{"formula": "ZrTiN2", "sg": "I41/amd, no. 141", "case": "(001) facet, 8.8 Å film", "xc": "SCAN+rVV10", "calculated band gap [eV]": 0.00}
{"formula": "LaCo2BP", "sg": "I4mm, no. 107", "case": "K_La, 1 in 5", "xc": "r2SCAN+SOC", "density of states within about 0.4 eV of the Fermi level [states/eV per atom]": 0.519}
{"formula": "InSiS3", "sg": "P-31m, no. 162", "xc": "HSE06+D3", "calculated band gap [eV]": 2.32}
{"formula": "zinc-blende CdSe", "sg": "F-43m", "case": "Ti substituting for Cd, 1 in 16", "xc": "r2SCAN+rVV10", "net spin moment of the cell [μB]": 1.926, "largest spin moment on one atom [μB]": 1.513}
{"formula": "ScFeCo2Sb2", "sg": "Pmn21, no. 31", "case": "(100) facet, 8.3 Å film", "xc": "DFT (LDA)", "density of states within about 0.2 eV of the Fermi level [states/eV per atom]": 0.675, "spin polarisation near the Fermi level [%]": -3.91, "largest spin moment on one atom [μB]": 2.389}
{"formula": "Rb2Cu2Mn2Te3S", "sg": "C2, no. 5", "xc": "PET-OMat-S (machine-learned potential)", "remark": "not the ground state", "shear modulus (Hill average) [GPa]": 10.32, "Young's modulus (Hill average) [GPa]": 26.86, "highest zone-centre vibration of the computed cell [cm⁻¹]": 260.7, "energy of mixing from RbCuMnTe2 and RbCuMnS2 in the I-4m2 structure [meV/atom]": 10.92, "Poisson's ratio (Hill average)": 0.301, "longitudinal speed of sound in a polycrystal [km/s]": 2.735}
{"formula": "InAlSe2", "sg": "R3m, no. 160", "case": "(11-20) facet, 5.6 Å film", "xc": "HISS", "calculated band gap [eV]": 1.62}
{"formula": "ScCu5Ga6Si", "sg": "Cm, no. 8", "case": "close pair", "xc": "MACE-MPA-0 (machine-learned potential)", "interaction energy of the pair (negative for attraction) [eV]": -0.038}